{"compound": "Co6AsP", "space_group": "C2", "method": "DFT (PBEsol)", "volume [Å^3/atom]": 10.9}
{"compound": "KMgScN2", "space_group": "P-4m2, No. 115", "system": "+0.8% axial strain in the [001] direction", "method": "PBE+rVV10L", "volume [Å^3/atom]": 19.4}
{"compound": "Cu3Cl2Br", "space_group": "Immm, No. 71", "method": "GFN1-xTB (tight binding)", "volume [Å^3/atom]": 17.7}
{"compound": "Sn3Si", "space_group": "R3m, No. 160", "method": "GFN1-xTB (tight binding)", "volume [Å^3/atom]": 30.7}